Calculated properties

| crystal | case | functional | remark | result |
|---|---|---|---|---|
| surface reaction cyclo[CH(SiH2)CHCHCHCH](ads) → cyclo[CH(SiH)CHCHCHCH](ads) + H(ads) on tetragonal MoSi2(112) (Si termination) | - | harmonic transition-state theory on RPBE//rev-vdW-DF2 | the surface itself rearranges; the saddle has no imaginary mode on a rigid slab | log10 kf(200 °C) in s⁻¹ 9.5; log10 kf(300 °C) in s⁻¹ 10.2; log10 kf(400 °C) in s⁻¹ 10.7; log10 of the reverse reaction rate per site in s⁻¹ at unit coverages and 300 °C 8.4 |
| reaction MoO(PhEt)* → Mo(PhEt)* + O* on Mo(110) | PhEt: ethylbenzene | harmonic transition-state theory on rev-vdW-DF2 | this method missed its lab check on barriers; the saddle has no imaginary mode on a rigid slab | log10 kf(200 °C) in s⁻¹ 4.4; log10 kf(300 °C) in s⁻¹ 5.9; log10 kf(400 °C) in s⁻¹ 6.9; log10 of the reverse reaction rate per site in s⁻¹ at unit coverages and 300 °C 4.6 |
| the reaction cyclo[CH(O)CHCH2CH2CHCH]* → cyclo[CH(O)CHCH2CHCHCH]* + H* on Rh(211) | - | harmonic transition-state theory on RPBE//rev-vdW-DF2 | - | log10 kf(200 °C) in s⁻¹ 6.6; log10 kf(300 °C) in s⁻¹ 7.7; log10 kf(400 °C) in s⁻¹ 8.4; log10 of the reverse reaction rate per site in s⁻¹ at unit coverages and 300 °C 3.0 |
| surface dissociation step AlBr2I* + * → AlBr2* + I* on Al/Sc-terminated Al3Sc(111) | - | harmonic transition-state theory on optB88-vdW//rev-vdW-DF2 | the same calculation in rev-vdW-DF2 missed its lab check on barriers; the saddle has no imaginary mode on a rigid slab | log10 kf(200 °C) in s⁻¹ 11.3; log10 kf(300 °C) in s⁻¹ 11.5; log10 kf(400 °C) in s⁻¹ 11.6; log10 of the reverse reaction rate per site in s⁻¹ at unit coverages and 300 °C 10.2; log10 of the probability of reaction per surface impingement from the gas at 300 °C 0.0 |
| NH3* + O* → NH2* + OH* on Si-terminated C54-TiSi2(111) | - | harmonic transition-state theory on rev-vdW-DF2 | this method missed its lab check on barriers | log10(kf/s⁻¹) at 200 °C, per site at unit coverages 7.5; log10(kf/s⁻¹) at 300 °C, per site at unit coverages 8.3; log10(kf/s⁻¹) at 400 °C, per site at unit coverages 8.9; log10 of the reverse reaction rate per site in s⁻¹ at unit coverages and 300 °C 9.9 |
| reaction Pt(MeCp)(CH3)2* → Pt(MeCp)(CH3)* + CH3* on Pt(111) | - | harmonic transition-state theory on optB88-vdW//rev-vdW-DF2 | the same calculation in rev-vdW-DF2 missed its lab check on barriers | log10 kf(200 °C) in s⁻¹ 5.3; log10 kf(300 °C) in s⁻¹ 6.6; log10 kf(400 °C) in s⁻¹ 7.5; log10 of the reverse reaction rate per site in s⁻¹ at unit coverages and 300 °C 3.1 |
| reaction of adsorbed SiN(CH3)2 with adsorbed H to form adsorbed HN(CH3)2 and adsorbed Si on Si-terminated IrSi(011) (indexed with b < a < c) | - | harmonic transition-state theory on r²SCAN+rVV10//rev-vdW-DF2 | the same calculation in rev-vdW-DF2 missed its lab check on barriers | log10(kf/s⁻¹) at 200 °C, per site at unit coverages 2.0; log10(kf/s⁻¹) at 300 °C, per site at unit coverages 3.9; log10(kf/s⁻¹) at 400 °C, per site at unit coverages 5.3; log10 of the reverse reaction rate per site in s⁻¹ at unit coverages and 300 °C 3.8 |
| loss of one O atom from adsorbed N2O to the Co(0001) surface, leaving N2* and O* | - | harmonic transition-state theory on r²SCAN+rVV10//rev-vdW-DF2 | the same calculation in rev-vdW-DF2 missed its lab check on barriers | log10 kf(200 °C) in s⁻¹ 12.9; log10 kf(300 °C) in s⁻¹ 12.8; log10 kf(400 °C) in s⁻¹ 12.8; log10 of the reverse reaction rate per site in s⁻¹ at unit coverages and 300 °C -13.2; log10 of the probability of reaction per surface impingement from the gas at 300 °C 0.0 |
| the reaction Ru(C2H5)Cp(CO)* → Ru(C2H5)(Cp)* + CO* on Ru(10-11) | - | harmonic transition-state theory on RPBE//rev-vdW-DF2 | a bond is so stretched that an adsorbate may be little more than its pieces; the barrier may be far too high, as the path may not begin at the reactant's lowest pose; the path may not begin at the reactant's pose | log10 kf(200 °C) in s⁻¹ 5.9; log10 kf(300 °C) in s⁻¹ 7.1; log10 kf(400 °C) in s⁻¹ 7.9 |
| reaction RhF6* + Si* → RhF5* + SiF* on Si-terminated MnP-type RhSi(011) (axes b < a < c) | - | harmonic transition-state theory on optB88-vdW//rev-vdW-DF2 | the same calculation in rev-vdW-DF2 missed its lab check on barriers; the path may rise further; a lower minimum lies just before the saddle; only an estimate, as no saddle converged | log10(kf/s⁻¹) at 200 °C, per site at unit coverages 12.6; log10(kf/s⁻¹) at 300 °C, per site at unit coverages 12.6; log10(kf/s⁻¹) at 400 °C, per site at unit coverages 12.6 |
| reaction AlCl* + H* → Al* + HCl* on Al/Ir-terminated IrAl(110) | - | harmonic transition-state theory on rev-vdW-DF2 | this method missed its lab check on barriers | log10(kf/s⁻¹) at 200 °C, per site at unit coverages -12.8; log10(kf/s⁻¹) at 300 °C, per site at unit coverages -8.3; log10(kf/s⁻¹) at 400 °C, per site at unit coverages -5.2; log10 of the reverse reaction rate per site in s⁻¹ at unit coverages and 300 °C 12.3 |
| the reaction Al(N(CH3)2)(CH3O)* → Al(CH3O)* + N(CH3)2* on Al-terminated Al3Ta(110) | - | harmonic transition-state theory on RPBE//rev-vdW-DF2 | - | log10 kf(200 °C) in s⁻¹ 2.3; log10 kf(300 °C) in s⁻¹ 4.3; log10 kf(400 °C) in s⁻¹ 5.7; log10 of the reverse reaction rate per site in s⁻¹ at unit coverages and 300 °C 8.8 |